Relaxed structures from a DFT study of the reaction CH4* → CH3* + H* on Mo(321) precovered with 7.2 CH3 per nm²

They can include metastable forms and reference structures, such as a clean host or a free molecule. Learned potentials proposed many of the starting structures, and made any amorphous part.

A slab (C8H24Mo66), relaxed in rev-vdW-DF2 with the first 30 atoms held:
98
Lattice="9.9571 0 0 -1.9914 11.1768 0 0 0 25" pbc="T T F"
Mo 0 0 6
Mo 7.966 1.863 6
Mo 5.974 3.726 6
Mo 3.983 5.588 6
Mo 1.991 7.451 6
Mo 0 9.314 6
Mo 2.987 0.532 6.841
Mo 0.996 2.395 6.841
Mo 8.961 4.258 6.841
Mo 6.97 6.121 6.841
Mo 4.978 7.983 6.841
Mo 2.987 9.846 6.841
Mo 5.974 1.065 7.683
Mo 3.983 2.927 7.683
Mo 1.991 4.79 7.683
Mo 0 6.653 7.683
Mo 7.966 8.516 7.683
Mo 5.974 10.379 7.683
Mo 8.961 1.597 8.525
Mo 6.97 3.46 8.525
Mo 4.978 5.322 8.525
Mo 2.987 7.185 8.525
Mo 0.996 9.048 8.525
Mo -0.996 10.911 8.525
Mo 3.983 0.266 9.366
Mo 1.991 2.129 9.366
Mo 0 3.992 9.366
Mo 7.966 5.854 9.366
Mo 5.974 7.717 9.366
Mo 3.983 9.58 9.366
Mo 6.993 0.798 10.219
Mo 4.985 2.675 10.23
Mo 3.013 4.53 10.212
Mo 1.003 6.405 10.226
Mo -0.973 8.249 10.215
Mo 6.978 10.124 10.232
Mo 0.029 1.313 11.058
Mo 8.001 3.166 11.063
Mo 6.012 5.048 11.068
Mo 4.023 6.897 11.061
Mo 2.025 8.767 11.065
Mo 0.041 10.62 11.063
Mo 4.993 0 11.893
Mo 2.998 1.884 11.864
Mo 1.01 3.718 11.851
Mo -0.973 5.6 11.891
Mo 6.985 7.454 11.892
Mo 4.989 9.332 11.872
Mo 5.97 2.33 12.722
Mo 1.989 6.039 12.731
Mo 7.965 9.78 12.723
Mo 7.944 0.479 12.848
Mo 3.975 4.218 12.835
Mo -0.016 7.953 12.845
Mo 0.971 1.042 13.454
Mo 8.968 3.016 13.48
Mo 6.929 4.77 13.473
Mo 4.993 6.756 13.482
Mo 2.959 8.497 13.456
Mo 1.01 10.483 13.492
Mo 1.95 3.415 14.287
Mo -0.05 5.253 14.266
Mo 3.922 10.915 14.35
Mo 3.91 1.559 14.363
Mo 7.913 7.179 14.353
Mo 5.888 8.997 14.362
C 1.155 8.741 14.947
C 9.126 1.301 14.969
C 5.119 5.051 14.983
H 8.342 0.515 15.106
H 4.303 4.299 15.118
H 0.352 7.973 15.075
H 0.091 0.848 15.438
H 2.051 8.253 15.428
H 6.026 4.572 15.456
H 8.828 2.148 15.636
H 4.842 5.907 15.647
H 0.867 9.597 15.614
C 5.511 1.29 16.038
H 5.377 2.392 16.007
C 7.525 8.711 16.033
H 7.227 9.786 16.005
H 6.612 1.193 16.112
H -1.332 8.784 16.098
C 2.683 2.427 16.217
C -1.064 6.037 16.176
C 4.61 9.632 16.204
H 1.612 2.725 16.385
H -0.663 4.997 16.353
H 4.747 8.546 16.407
H 3.523 9.783 16.379
H 2.72 1.396 16.615
H 7.869 5.972 16.587
H -0.477 6.708 16.825
H 3.29 3.077 16.87
H 5.077 0.917 16.98
H 7.145 8.297 16.98
H 5.147 10.198 16.982
